First-principles data

CmPt₂Sn (space group #194) / r²SCAN / Cm-site μ_spin magnitude (incl. SO coupling): 6.66 Bohr magnetons
RbAmPS₄ (space group #11) / r²SCAN+rVV10 / magnetisation μ_0M: 0.46 T